Q: What does r²SCAN give for an In atom (neighbours O at 2.09, 2.09, 2.14, 2.15 and 2.20 Å; nearest metal Ga at 2.79 Å; 4.57 Å from the defect) at an O vacancy (charge +1; the missing O was bonded to 1 In and 2 Ga; nearest metals Ga at 1.9 Å, In at 2.2 Å, Ga at 2.6 Å, Zn at 3.2 Å and Zn at 3.3 Å) in InGaZnO4 in a low-density amorphous state at 4.75 g/cm³ (remark: a learned potential made the glass; this form is never the stable one in HSE06)?
A: The net s spin on the atom (in its PAW sphere) is 0.005 electrons, the net p spin on the atom (in its PAW sphere) is 0.002 electrons and the net d spin on the atom (in its PAW sphere) is 0.001 electrons.